DFT results

Crystal & Space group & Theory & Shear modulus G [GPa] & Modulus of elasticity in tension [GPa] & Poisson's coefficient ν & Density ρ [g/cm³] & Bulk modulus B [GPa] & Universal anisotropy \\
\hline
Cs2Mo3O9(TeO3) & P63 & r2SCAN meta-GGA & 23.2 & 59.9 & 0.29 & 4.94 & 42.6 & 1.0 \\
MgCoZn & Imma & r2SCAN meta-GGA & 54.8 & 138 & 0.26 & 5.70 & 94.9 & 0.37 \\
MnPt6Sn & P4/mmm & r2SCAN meta-GGA & 70.6 & 191 & 0.36 & 17.8 & 221 & 0.32 \\
ZrTiPd2Cu2Al2 & P-4m2 & r2SCAN meta-GGA & 45.4 & 124 & 0.37 & 7.36 & 155 & 1.7 \\